Calculations on Ga3AlN4 in Pmn21 with r2SCAN, harmonic yield a lowest optical phonon frequency ω_opt(Γ) in r2SCAN (< 0 if imaginary) of 144 cm^-1, a highest q = 0 phonon frequency from the analytic part of the r2SCAN dynamical matrix of 735 cm^-1, a lowest cell-doubling phonon frequency (r2SCAN, negative if imaginary) of 110 cm^-1, a phonon ω_min (r2SCAN, negative if imaginary, else 0) of 0 cm^-1, a max. phonon freq. (r2SCAN) of 807 cm^-1 and a mean phonon wavenumber at the r²SCAN level of 448 cm^-1.
In the lab, Mg3Sb2 (P-3m1) shows a band gap of 0.82 eV (α, 298 K). Calculations on trigonal magnesium antimonide with r2SCAN+rVV10 yield a calculated band-gap energy of 0.6 eV.
With r2SCAN+rVV10, we obtain for the (01-12) surface of KLaCd2Te2S2 in P-3m1 a surface energy σ of 0.5 J m⁻².
Calculations on BaCeAs2 in Fd-3m, No. 227 with DFT (r2SCAN) yield a bulk modulus B0 of 56 GPa.
Calculations on LiPdH2 in R-3m with DFT (r2SCAN) yield a ρ_calc of 5.68 g/cm³, an E_hull (compound itself excluded from the hull) of 116 meV atom⁻¹, a cohesive energy of 2.86 eV/atom and a total density of states (TDOS) at EF of 0.14 per eV per atom.
Calculations on CuNiO2 in C2/m, No. 12 with r2SCAN+U yield a largest site-resolved magnetic moment of 1.65 Bohr magnetons, a volume magnetization μ0M of 0.00 T and an energy advantage of parallel spin alignment over the best alternative arrangement of -102 meV per magnetic atom.
With r2SCAN+rVV10, we obtain for Cs2(NO3)Br in Pnma, No. 62 a shear modulus G of 7 GPa and a Young's modulus of 17 GPa.
Calculations on Ba3AuSn33 in R3m with DFT (r2SCAN) yield a bulk modulus B0 of 35 GPa.
With optB86b-vdW, we obtain for LiThSb2 in P4/nmm, No. 129 a ρ_calc of 7.88 g/cm³, an E_hull (compound itself excluded from the hull) of 19 meV atom⁻¹ and a total density of states (TDOS) at EF of 0.32 per eV per atom.
Calculations on Mg2CuIn in P4/mmm with DFT (PBEsol) yield a ρ_calc of 5.03 g/cm³, an E_hull (compound itself excluded from the hull) of 39 meV atom⁻¹ and a total density of states (TDOS) at EF of 0.34 per eV per atom.
With r2SCAN+rVV10, we obtain for the (101) surface of Ag2CuSbTe4 in I-42m, No. 121 (remark: perhaps lowered by a distortion) a surface energy σ of 0.4 J m⁻².
Calculations on AlRhO3 in C2/m, No. 12 with DD-RSH-CAM with spin-orbit coupling yield a calculated DD-RSH-CAM Eg(min. direct) − Eg(fundamental) of 0.03 eV.